First-principles data

We ran r2SCAN on an O atom (bonded to 1 In and 2 Ga; 2.76 Å from the defect) at an O vacancy holding one H (charge +1; as H on metal; the missing O was bonded to 2 Ga and 1 Zn; nearest metals Ga at 1.9 Å, Zn at 2.7 Å, Ga at 3.1 Å, Zn at 3.2 Å and Ga at 3.3 Å) in low-density a-InGaZnO4 model with ρ = 5.24 g·cm⁻³ (remark: not checked against measurements; a learned potential made the glass; without the cell's charged background, about 0.2 eV higher per unit of positive charge; with the core hole its sign may differ) and found that its initial-state ΔBE(O 1s) vs. the O mean in the defect-free film is 0.41 eV and its initial-state chemical shift of the O 1s XPS binding energy from the same atom's defect-free value is 0.13 eV.